Computed values

When H interstitial defect in a low-density amorphous InGaZnO4 network (5.24 g cm⁻³) (simulation cell of 168 atoms, sample ID 7) is calculated with DD-PBE0 + transition-state theory with r²SCAN prefactors (remark: a learned potential made the glass; the activation energy is too high, to judge by measurements), the activation energy for defect diffusion (charge +1, 100–400 °C) is 1.26 eV and the log D_0 (base 10, D_0 in cm²/s) from the Arrhenius relation D = D_0 exp(-E_a/kT), q = +1, 100 to 400 °C is -1.0.